Simulation summary

At the r²SCAN+SOC level, the (001) surface plane of LaIrIn2 [Cmcm, orthorhombic] (4.1 Å film) shows a workfunction of 3.85 eV. At the DFT (PBEsol) level, the (110) surface plane of MgScAu2 [Fm-3m, cubic] (11.7 Å film) shows a workfunction of 3.93 eV.